Computed values

Calculations on beryllium at a substitutional site (Be_{Ta}) in α-Ta with RPBE (remark: the same calculation in PBEsol missed its lab check) yield a relaxation volume of -7.0 Å³, a slope of the formation energy with tensile biaxial strain in the (110) plane of 80 meV/% and a slope of the formation energy with tensile strain under uniaxial stress along [100] of 20 meV/%.
Calculations on polar orthorhombic (Pca2_1) ZrO2, Y on 6.25% of cation sites, Si on 3.12% of cation sites, compensating O vacancies on 1.56% of O sites (zero stress, single Zr29Y2SiO63 SQS, homogeneous polarization switching via the tetragonal phase) with DFT (LDA) (remark: the same calculation in r2SCAN+rVV10 missed its lab check; real films switch at far lower fields) yield an intrinsic coercive field from the path's steepest slope (forward) of 15.3 MV/cm and an intrinsic coercive field from the path's steepest slope (backward) of 12.5 MV/cm.